- surface step Ir(acac)3* → Ir(CH3C(O)CC(CH3)O)(acac)2* + H* on a slab of Ir(211) carrying 1.1 preadsorbed acetylacetonate per nm², 1.82 nm² cell, acac: acetylacetonate: harmonic transition-state theory on RPBE//rev-vdW-DF2 (remark: may be too fast, as any rise to the separated fragments isn't counted; the reactant is unbound in this method, so this means little) 200 °C forward rate constant, log10(k/s⁻¹) 5.3, 300 °C forward rate constant, log10(k/s⁻¹) 6.7, 400 °C forward rate constant, log10(k/s⁻¹) 7.7
- elementary step cyclo[CH2CH2CH2CH2CH2CH2CHCH]* → cyclo[CH2CH2CH2CHCH2CH2CHCH]* + H* on the Rh(100) surface: harmonic transition-state theory on rev-vdW-DF2 (remark: this method missed its lab check on barriers) 200 °C forward rate constant, log10(k/s⁻¹) 7.3, 300 °C forward rate constant, log10(k/s⁻¹) 8.1, 400 °C forward rate constant, log10(k/s⁻¹) 8.8, lg(k_rev/s⁻¹) at 300 °C, site-normalised, unit coverages 7.5, log10 of the reactive sticking coefficient at 300 °C 0.0
- CH3CH2I* → CH3CHI* + H* on Ru(0001) precovered with 1.3 dmpd nm⁻², 1.59 nm² cell, dmpd: 2,4-dimethylpentadienyl: harmonic transition-state theory on RPBE//rev-vdW-DF2 (remark: only an estimate, as no saddle converged; further bonds break past the saddle) 200 °C forward rate constant, log10(k/s⁻¹) 1.5, 300 °C forward rate constant, log10(k/s⁻¹) 3.5, 400 °C forward rate constant, log10(k/s⁻¹) 4.9, lg(k_rev/s⁻¹) at 300 °C, site-normalised, unit coverages 6.4
- Si3H8* → SiH3SiHSiH3* + H* on Cl-precovered, Si-terminated tetragonal MoSi2(112) (8.1 Cl/nm²), slab area 1.24 × 10⁻¹⁴ cm² per cell: harmonic transition-state theory on RPBE//rev-vdW-DF2 (remark: the surface itself rearranges; the layer has a lower arrangement that the search missed; the layer rearranges into a higher form than its reference, and a lower one may exist; may include a further rebuilding of the surface; the reactant is unbound in this method, so this means little) 200 °C forward rate constant, log10(k/s⁻¹) -14.6, 300 °C forward rate constant, log10(k/s⁻¹) -10.0, 400 °C forward rate constant, log10(k/s⁻¹) -6.7
- reaction OH* → H* + O* on Al/Cu-terminated η2-CuAl(001) (axes b < c < a): harmonic transition-state theory on optB88-vdW//rev-vdW-DF2 (remark: the same calculation in rev-vdW-DF2 missed its lab check on barriers) 200 °C forward rate constant, log10(k/s⁻¹) 4.5, 300 °C forward rate constant, log10(k/s⁻¹) 5.9, 400 °C forward rate constant, log10(k/s⁻¹) 7.0, lg(k_rev/s⁻¹) at 300 °C, site-normalised, unit coverages 3.3
- *CH3OH → *CH2OH + *H on CO*-precovered Mo(321), 9.0 CO* nm⁻², slab area 1.11 × 10⁻¹⁴ cm² per cell: harmonic transition-state theory on r2SCAN+rVV10//rev-vdW-DF2 (remark: the same calculation in rev-vdW-DF2 missed its lab check on clean surfaces' barriers; the layer has a lower arrangement that the search missed; the search may have missed a lower arrangement of the layer) 200 °C forward rate constant, log10(k/s⁻¹) 0.5, 300 °C forward rate constant, log10(k/s⁻¹) 2.5, 400 °C forward rate constant, log10(k/s⁻¹) 4.0
- the reaction (CH3)3CNH2* → CH3C(CH2)(CH3)NH2* + H* on Pt(111): harmonic transition-state theory on rev-vdW-DF2 (remark: this method missed its lab check on barriers) 200 °C forward rate constant, log10(k/s⁻¹) 4.7, 300 °C forward rate constant, log10(k/s⁻¹) 6.0, 400 °C forward rate constant, log10(k/s⁻¹) 7.0, lg(k_rev/s⁻¹) at 300 °C, site-normalised, unit coverages 5.1, log10 of the reactive sticking coefficient at 300 °C 0.0
- Ta(NH)I3* → TaNI3* + H* on the N-terminated ε-TaN(10-11) surface: harmonic transition-state theory on rev-vdW-DF2 (remark: this method missed its lab check on barriers; a pose with a barely broken bond is lower; further bonds break past the saddle) 200 °C forward rate constant, log10(k/s⁻¹) 1.6, 300 °C forward rate constant, log10(k/s⁻¹) 3.6, 400 °C forward rate constant, log10(k/s⁻¹) 4.9
- NiCl2(ad) → NiCl(ad) + Cl(ad) on Ni/Si-terminated NiSi(111) precovered with 2.6 × 10¹⁴ H atoms/cm², slab area 1.16 × 10⁻¹⁴ cm² per cell: harmonic transition-state theory on RPBE//rev-vdW-DF2 (remark: the layer rearranges into a higher form than its reference, and a lower one may exist; it may split as it lands) 200 °C forward rate constant, log10(k/s⁻¹) 7.3, 300 °C forward rate constant, log10(k/s⁻¹) 8.2, 400 °C forward rate constant, log10(k/s⁻¹) 8.9
- the reaction Hf(CH3O)(MeCp)2(NH2)* → Hf(CH3O)(MeCp)2* + NH2* on Hf/N-terminated HfN(100): harmonic transition-state theory on rev-vdW-DF2 (remark: this method missed its lab check on barriers) 200 °C forward rate constant, log10(k/s⁻¹) 4.9, 300 °C forward rate constant, log10(k/s⁻¹) 6.3, 400 °C forward rate constant, log10(k/s⁻¹) 7.2, lg(k_rev/s⁻¹) at 300 °C, site-normalised, unit coverages 11.5
- AlClI* → AlCl* + I* over the clean Al-terminated D023-ZrAl3(110) surface: harmonic transition-state theory on optB88-vdW//rev-vdW-DF2 (remark: the same calculation in rev-vdW-DF2 missed its lab check on barriers) 200 °C forward rate constant, log10(k/s⁻¹) 11.2, 300 °C forward rate constant, log10(k/s⁻¹) 11.4, 400 °C forward rate constant, log10(k/s⁻¹) 11.6, lg(k_rev/s⁻¹) at 300 °C, site-normalised, unit coverages 11.5
- MoO2Br2(a) + H(a) → MoO2Br(a) + HBr(a) on Mo5Si3(110) (Si-terminated): harmonic transition-state theory on r2SCAN+rVV10//rev-vdW-DF2 (remark: the same calculation in rev-vdW-DF2 missed its lab check on barriers; a much lower path may exist) lg(k_f/s⁻¹) at 200 °C, site-normalised, unit coverages -10.2, lg(k_f/s⁻¹) at 300 °C, site-normalised, unit coverages -5.8, lg(k_f/s⁻¹) at 400 °C, site-normalised, unit coverages -2.7, lg(k_rev/s⁻¹) at 300 °C, site-normalised, unit coverages 4.7
- the reaction W(CO)4* → W(CO)3* + CO* on W(110): harmonic transition-state theory on r2SCAN+rVV10//rev-vdW-DF2 (remark: the same calculation in rev-vdW-DF2 missed its lab check on barriers; a ligand is bound by another atom than usual) 200 °C forward rate constant, log10(k/s⁻¹) 2.6, 300 °C forward rate constant, log10(k/s⁻¹) 4.6, 400 °C forward rate constant, log10(k/s⁻¹) 6.1
- AlCl3* → AlCl2* + Cl* on the Al-terminated NiAl(100) surface: harmonic transition-state theory on rev-vdW-DF2 (remark: this method missed its lab check on barriers) 200 °C forward rate constant, log10(k/s⁻¹) 10.3, 300 °C forward rate constant, log10(k/s⁻¹) 10.8, 400 °C forward rate constant, log10(k/s⁻¹) 11.1, lg(k_rev/s⁻¹) at 300 °C, site-normalised, unit coverages 10.3, log10 of the reactive sticking coefficient at 300 °C 0.0
- Al(CH3CH(CH2)CH3)2(EtCp)(a) → Al(CH3CH(CH2)CH3)(EtCp)(a) + CH3CH(CH2)CH3(a) on aluminum/Ru-terminated RuAl(110): harmonic transition-state theory on rev-vdW-DF2 (remark: this method missed its lab check on barriers; an adsorbate's ring lies on the surface, and has nearly left its metal) 200 °C forward rate constant, log10(k/s⁻¹) 10.3, 300 °C forward rate constant, log10(k/s⁻¹) 10.9, 400 °C forward rate constant, log10(k/s⁻¹) 11.3, lg(k_rev/s⁻¹) at 300 °C, site-normalised, unit coverages 7.6
- cleavage of SiH3Cl* into SiH2Cl* + H* on a Mo3Si(110) slab terminated by Si and pre-covered by 3.0 CO per nm², slab area 1.35 × 10⁻¹⁴ cm² per cell: harmonic transition-state theory on rev-vdW-DF2 (remark: this method missed its lab check on clean surfaces' barriers) 200 °C forward rate constant, log10(k/s⁻¹) 11.4, 300 °C forward rate constant, log10(k/s⁻¹) 11.7, 400 °C forward rate constant, log10(k/s⁻¹) 12.0, log10 of the unblocked reaction probability per gas-surface encounter at 300 °C (no blocking by the layer) 0.0
- the reaction CFCCHC(CF2)O* → CF2CCHCCF* + O* on Al/Cu-terminated θ-CuAl2(101): harmonic transition-state theory on RPBE//rev-vdW-DF2 (remark: the surface itself rearranges) 200 °C forward rate constant, log10(k/s⁻¹) 7.1, 300 °C forward rate constant, log10(k/s⁻¹) 8.3, 400 °C forward rate constant, log10(k/s⁻¹) 9.1
- the reaction Si3H8* → SiH3SiH2* + SiH3* on Si/Ti-terminated C54-TiSi2(131) (axes a < b < c): harmonic transition-state theory on RPBE//rev-vdW-DF2 (remark: it probably has a faster way to split; only an estimate, as no saddle converged) 200 °C forward rate constant, log10(k/s⁻¹) 11.1, 300 °C forward rate constant, log10(k/s⁻¹) 11.4, 400 °C forward rate constant, log10(k/s⁻¹) 11.6, log10 of the reactive sticking coefficient at 300 °C -2.3
- SiI3N(C(CH3)(NCH(CH3)2))(CH(CH3)2)* → SiI2N(C(CH3)(NCH(CH3)2))(CH(CH3)2)* + I* on the Co/Si-terminated CoSi2(110) surface: harmonic transition-state theory on optB88-vdW//rev-vdW-DF2 (remark: the same calculation in rev-vdW-DF2 missed its lab check on barriers; a lower, chelated state may have been missed; further bonds break past the saddle) 200 °C forward rate constant, log10(k/s⁻¹) 9.5, 300 °C forward rate constant, log10(k/s⁻¹) 10.2, 400 °C forward rate constant, log10(k/s⁻¹) 10.7
- CH2OH_ads → CHOH_ads + H_ads on aluminum-terminated Ni2Al3(10-11): harmonic transition-state theory on r2SCAN+rVV10//rev-vdW-DF2 (remark: the same calculation in rev-vdW-DF2 missed its lab check on barriers) 200 °C forward rate constant, log10(k/s⁻¹) -4.3, 300 °C forward rate constant, log10(k/s⁻¹) -1.2, 400 °C forward rate constant, log10(k/s⁻¹) 1.0, lg(k_rev/s⁻¹) at 300 °C, site-normalised, unit coverages 2.4